With HISS, we obtain for Mg on Si's site next to Ti on Si's site in 4H-SiC [P63mc] (on the hexagonal site of Si and the quasi-cubic site of Si, net spin 3 μB at charge +1 and 2 μB at charge 0) (remark: the spin is unsure; the pair isn't bound at some charges) a generalized coordinate change ΔQ, charge states +1/0 of 0.89 amu^½ Å and a maximum atomic displacement between charge states +1 and 0 of 0.10 Å. With LC-ωPBE-D3(BJ)/SMD//B3LYP-D4, we obtain for H<sub>3</sub>PO<sub>4</sub> attack on a WO<sub>2</sub>(OH)-OWO<sub>2</sub>OH cluster representing WO<sub>3</sub> with W–O bond rupture in aqueous medium (no explicit water beyond the model, etchant concentration 1 mol·L⁻¹, initial binding of the new group at the metal) (remark: this method missed its lab check; rough, as its top isn't a saddle; the metal has fewer neighbors than in many solids, so may react far more easily than its film; the metal may hold too few waters; ωB97M-V's barriers on metals are below measured ones; forms with a further bridge, which can be much lower, were left out) a ΔG‡ at 25 °C (maximum rise in G from the reactants or any prior minimum) of 31.2 kJ mol⁻¹ and a log10 of the reaction rate per bond in 1/s from the Eyring equation at 25 °C with 1 M etchant of 7.3.